{"compound": "low-density non-crystalline InGaZnO4 (mass density 4.75 g/cm³)", "system": "O atom (bonded to 3 In and 1 Zn; 3.46 Å from the defect) at an O vacancy (charge 0; the missing O was bonded to 2 In and 1 Zn; nearest metals In at 1.8 Å, Zn at 2.2 Å, In at 2.5 Å, Ga at 3.3 Å and In at 3.6 Å)", "method": "r2SCAN", "remark": "such values missed their lab check; a learned potential made the glass; includes a lasting rearrangement of the glass", "¹⁷O C_Q [MHz]": 3.45, "ηQ": 0.85}
{"compound": "amorphous indium gallium zinc oxide with an atomic ratio of In:Ga:Zn = 1:1:2", "system": "O atom (bonded to 1 Ga and 2 Zn; 2.52 Å from the defect) at interstitial H (charge -1; as H on metal; nearest metals Zn at 1.7 Å, Ga at 1.7 Å, Zn at 2.9 Å, Zn at 3.0 Å and In at 3.3 Å)", "method": "r2SCAN", "remark": "such values missed their lab check; a learned potential made the glass; usually not the lowest form at this charge; includes a lasting rearrangement of the glass", "¹⁷O C_Q [MHz]": -2.26, "ηQ": 0.69}
{"compound": "amorphous indium gallium zinc oxide with an atomic ratio of In:Ga:Zn = 5:1:3", "system": "O atom (bonded to 1 In, 1 Ga and 1 Zn; 3.51 Å from the defect) at an O vacancy (charge +2; the missing O was bonded to 4 In; nearest metals In at 2.1 Å, In at 2.4 Å, In at 2.5 Å, In at 2.6 Å and Zn at 3.7 Å)", "method": "LAK on r²SCAN geometries", "remark": "such values missed their lab check; a learned potential made the glass", "¹⁷O C_Q [MHz]": 4.99}
{"compound": "amorphous In-Ga oxide (In:Ga = 1:2)", "system": "O atom (bonded to 1 In and 2 Ga; 2.92 Å from the defect) at an O vacancy holding one H (charge -1; as H on metal; the missing O was bonded to 4 Ga; nearest metals Ga at 1.7 Å, Ga at 2.0 Å, Ga at 2.2 Å, Ga at 2.2 Å and Ga at 3.3 Å)", "method": "HSE06 on r²SCAN geometries", "remark": "such values missed their lab check; a learned potential made the glass; it may ionize in a larger cell; metals trap two of the electrons, and in HSE06 such forms are almost never as stable as charge +1", "¹⁷O C_Q [MHz]": 5.53}
{"compound": "amorphous indium gallium zinc oxide with an atomic ratio of In:Ga:Zn = 3:1:2", "system": "O atom (bonded to 1 In and 2 Ga; 2.52 Å from the defect) at interstitial H (charge +1; as a hydroxyl; nearest metals Ga at 2.7 Å, In at 2.8 Å, In at 2.8 Å, In at 2.8 Å and Zn at 2.9 Å)", "method": "r2SCAN", "remark": "such values missed their lab check; a learned potential made the glass; includes a lasting rearrangement of the glass", "¹⁷O C_Q [MHz]": 4.33, "ηQ": 0.26}
{"compound": "amorphous indium gallium zinc oxide with an atomic ratio of In:Ga:Zn = 2:2:1", "system": "O atom (bonded to 1 In and 2 Ga at 1.82 to 2.24 Å), melt-quench model no. 2, without defects", "method": "r2SCAN", "remark": "such values missed their lab check; a learned potential made the glass", "¹⁷O C_Q [MHz]": 4.52, "ηQ": 0.56}
{"compound": "amorphous indium gallium zinc oxide with an atomic ratio of In:Ga:Zn = 2:1:1", "system": "O atom (bonded to 2 In, 1 Ga and 1 Zn; to 2 In and 1 Zn without the defect; 3.57 Å from the defect) at interstitial H (charge +1; as a hydroxyl; nearest metals In at 2.6 Å, In at 2.8 Å, Ga at 2.8 Å, In at 2.9 Å and Ga at 3.1 Å)", "method": "HSE06 on r²SCAN geometries", "remark": "such values missed their lab check; a learned potential made the glass", "¹⁷O C_Q [MHz]": 1.31}
{"compound": "a-Ga2O3", "system": "O atom (bonded to 3 Ga; 2.58 Å from the defect) at interstitial H (charge -1; as H on metal; nearest metals Ga at 1.6 Å, Ga at 2.1 Å, Ga at 2.8 Å, Ga at 2.8 Å and Ga at 3.5 Å)", "method": "LAK on r²SCAN geometries", "remark": "such values missed their lab check; a learned potential made the glass; usually not the lowest form at this charge", "¹⁷O C_Q [MHz]": 4.70}
{"compound": "amorphous In-Zn-O with In:Zn = 1:5", "system": "O atom (bonded to 2 In and 3 Zn at 1.95 to 2.52 Å), melt-quench model no. 1, without defects", "method": "r²SCAN with semicore states", "remark": "such values missed their lab check; a learned potential made the glass", "¹⁷O C_Q [MHz]": -1.69}
{"compound": "amorphous Ga-Zn-O with Ga:Zn = 1:5", "system": "O atom (bonded to 2 Ga and 1 Zn; 3.21 Å from the defect) at an O vacancy holding one H (charge -1; as H on metal; the missing O was bonded to 2 Ga and 1 Zn; nearest metals Ga at 1.7 Å, Zn at 1.8 Å, Ga at 2.5 Å, Zn at 3.1 Å and Zn at 3.3 Å)", "method": "HSE06 on r²SCAN geometries", "remark": "such values missed their lab check; a learned potential made the glass; metals trap two of the electrons, and in HSE06 such forms are almost never as stable as charge +1", "¹⁷O C_Q [MHz]": 5.64}
{"compound": "amorphous In-Ga-O with In:Ga = 2:1", "system": "O atom (bonded to 4 In; 3.03 Å from the defect) at an O vacancy (charge 0; the missing O was bonded to 3 In and 1 Ga; nearest metals In at 1.7 Å, In at 2.0 Å, Ga at 2.2 Å, In at 2.7 Å and Ga at 3.3 Å)", "method": "r2SCAN", "remark": "such values missed their lab check; a learned potential made the glass; includes a lasting rearrangement of the glass", "¹⁷O C_Q [MHz]": 1.06, "ηQ": 0.29}
{"compound": "amorphous In-Ga-Zn oxide (In:Ga:Zn = 2:1:2)", "system": "O atom (bonded to 1 In, 2 Ga and 1 Zn; to 2 Ga and 1 Zn without the defect; 2.87 Å from the defect) at an O vacancy holding one H (charge -1; as H on metal; the missing O was bonded to 3 In and 1 Ga; nearest metals Ga at 1.6 Å, In at 2.2 Å, In at 2.4 Å, In at 2.5 Å and Ga at 3.4 Å)", "method": "LAK on r²SCAN geometries", "remark": "such values missed their lab check; a learned potential made the glass; it may ionize in a larger cell; metals trap two of the electrons, and in HSE06 such forms are almost never as stable as charge +1; includes a lasting rearrangement of the glass", "¹⁷O C_Q [MHz]": 3.43}
{"compound": "amorphous indium gallium zinc oxide with an atomic ratio of In:Ga:Zn = 4:2:3", "system": "O atom (neighbours Zn at 1.89 Å (which has 3 O), Zn at 1.99 Å (4 O), Zn at 2.09 Å (4 O), In at 2.17 Å (5 O); 2.84 Å from the defect) at an O vacancy holding one H (charge +1; as H on metal; the missing O was bonded to 1 In, 1 Ga and 1 Zn; nearest metals Ga at 1.8 Å, In at 2.1 Å, Zn at 2.4 Å, In at 3.2 Å and Zn at 3.3 Å)", "method": "HSE06 on r²SCAN geometries", "remark": "such values missed their lab check; a learned potential made the glass", "¹⁷O C_Q [MHz]": -1.75, "ηQ": 0.75}
{"compound": "amorphous indium gallium zinc oxide with an atomic ratio of In:Ga:Zn = 4:1:1", "system": "O atom (bonded to 2 In and 2 Zn; 2.55 Å from the defect) at an O vacancy (charge +2; the missing O was bonded to 2 In, 1 Ga and 1 Zn; nearest metals Ga at 2.3 Å, In at 2.3 Å, In at 2.5 Å, Zn at 2.7 Å and In at 3.6 Å)", "method": "r2SCAN", "remark": "such values missed their lab check; a learned potential made the glass; includes a lasting rearrangement of the glass", "¹⁷O C_Q [MHz]": 2.10, "ηQ": 0.65}
{"compound": "amorphous In-Zn oxide (In:Zn = 1:2)", "system": "O atom (bonded to 1 In and 3 Zn; 2.99 Å from the defect) at interstitial H (charge -1; as a hydroxyl; nearest metals Zn at 2.5 Å, Zn at 2.5 Å, Zn at 2.6 Å, Zn at 2.6 Å and In at 2.7 Å)", "method": "HSE06 on r²SCAN geometries", "remark": "such values missed their lab check; a learned potential made the glass; it may ionize in a larger cell; metals trap two of the electrons, and in HSE06 such forms are almost never as stable as charge +1", "¹⁷O C_Q [MHz]": -1.64}
{"compound": "amorphous indium gallium zinc oxide with an atomic ratio of In:Ga:Zn = 1:3:6", "system": "O atom (bonded to 1 In, 1 Ga and 1 Zn at 1.83 to 2.09 Å) (the lower in coupling of 2 such), melt-quench model no. 4, without defects", "method": "LAK on r²SCAN geometries", "remark": "such values missed their lab check; a learned potential made the glass", "¹⁷O C_Q [MHz]": 4.16}
{"compound": "amorphous indium gallium zinc oxide with an atomic ratio of In:Ga:Zn = 1:1:4", "system": "O atom (bonded to 2 In, 1 Ga and 1 Zn; 3.92 Å from the defect) at interstitial H (charge -1; as H on metal; nearest metals Zn at 1.7 Å, Zn at 1.7 Å, In at 2.8 Å, Ga at 3.0 Å and Zn at 3.4 Å)", "method": "r2SCAN", "remark": "such values missed their lab check; a learned potential made the glass; usually not the lowest form at this charge", "¹⁷O C_Q [MHz]": 4.04, "ηQ": 0.48}
{"compound": "amorphous In-Ga-O with In:Ga = 1:5", "system": "O atom (bonded to 3 Ga; 3.20 Å from the defect) at interstitial H (charge -1; as a hydroxyl; nearest metals Ga at 2.4 Å, Ga at 2.7 Å, In at 2.7 Å, Ga at 2.9 Å and Ga at 3.6 Å)", "method": "LAK on r²SCAN geometries", "remark": "such values missed their lab check; a learned potential made the glass; metals trap two of the electrons, and in HSE06 such forms are almost never as stable as charge +1; includes a lasting rearrangement of the glass", "¹⁷O C_Q [MHz]": 4.83}
{"compound": "amorphous In-Zn-O with In:Zn = 1:1", "system": "O atom (bonded to 1 In and 3 Zn at 1.91 to 2.25 Å), melt-quench model no. 2, without defects", "method": "r2SCAN", "remark": "such values missed their lab check; a learned potential made the glass; the sign means little, as η is near 1", "¹⁷O C_Q [MHz]": -1.13, "ηQ": 0.92}
{"compound": "amorphous indium gallium zinc oxide with an atomic ratio of In:Ga:Zn = 1:3:2", "system": "O atom (bonded to 1 In and 3 Zn; 3.73 Å from the defect) at an O vacancy (charge +2; the missing O was bonded to 3 Ga; nearest metals Ga at 1.9 Å, Ga at 1.9 Å, Ga at 2.4 Å, Zn at 2.7 Å and Zn at 3.1 Å)", "method": "LAK on r²SCAN geometries", "remark": "such values missed their lab check; a learned potential made the glass", "¹⁷O C_Q [MHz]": 2.08}
{"compound": "amorphous In-Ga-O with In:Ga = 3:1", "system": "O atom (bonded to 3 In and 1 Ga; 2.70 Å from the defect) at an O vacancy holding one H (charge -1; as H on metal; the missing O was bonded to 4 In; nearest metals Ga at 1.6 Å, In at 2.2 Å, In at 2.3 Å, In at 2.6 Å and In at 3.7 Å)", "method": "LAK on r²SCAN geometries", "remark": "such values missed their lab check; a learned potential made the glass; it may ionize in a larger cell; metals trap two of the electrons, and in HSE06 such forms are almost never as stable as charge +1", "¹⁷O C_Q [MHz]": 3.34}
{"compound": "amorphous indium gallium zinc oxide with an atomic ratio of In:Ga:Zn = 1:2:1", "system": "O atom (bonded to 3 Ga; 2.93 Å from the defect) at interstitial H (charge +1; as a hydroxyl; nearest metals Ga at 2.4 Å, In at 2.6 Å, In at 2.7 Å, In at 2.9 Å and In at 3.0 Å)", "method": "HSE06 on r²SCAN geometries", "remark": "such values missed their lab check; a learned potential made the glass", "¹⁷O C_Q [MHz]": 5.77}
{"compound": "amorphous indium gallium zinc oxide with an atomic ratio of In:Ga:Zn = 3:1:1", "system": "O atom (bonded to 3 In; to 3 In and 1 Ga without the defect; 1.75 Å from the defect) at interstitial H (charge -1; as a hydroxyl; nearest metals Ga at 2.5 Å, In at 2.7 Å, In at 3.0 Å, In at 3.0 Å and In at 3.3 Å)", "method": "LAK on r²SCAN geometries", "remark": "such values missed their lab check; a learned potential made the glass; it may ionize in a larger cell; metals trap two of the electrons, and in HSE06 such forms are almost never as stable as charge +1; includes a lasting rearrangement of the glass", "¹⁷O C_Q [MHz]": 3.14}
{"compound": "amorphous In-Zn-O with In:Zn = 2:1", "system": "O atom (bonded to 3 In and 1 Zn at 2.09 to 2.22 Å), melt-quench model no. 2, without defects", "method": "HSE06 on r²SCAN geometries", "remark": "such values missed their lab check; a learned potential made the glass", "¹⁷O C_Q [MHz]": 1.38}
{"compound": "amorphous In-Ga-Zn oxide (In:Ga:Zn = 3:2:1)", "system": "O atom (bonded to 3 In and 1 Zn at 2.09 to 2.22 Å), defect-free, quenched sample 1", "method": "r2SCAN", "remark": "such values missed their lab check; a learned potential made the glass", "¹⁷O C_Q [MHz]": 3.65, "ηQ": 0.70}
{"compound": "a-In2O3", "system": "O atom (bonded to 4 In; 3.30 Å from the defect) at interstitial H (charge -1; as H on metal; nearest metals In at 1.9 Å, In at 2.0 Å, In at 2.8 Å, In at 2.8 Å and In at 3.1 Å)", "method": "r2SCAN", "remark": "such values missed their lab check; a learned potential made the glass; usually not the lowest form at this charge; includes a lasting rearrangement of the glass", "¹⁷O C_Q [MHz]": -1.47, "ηQ": 0.50}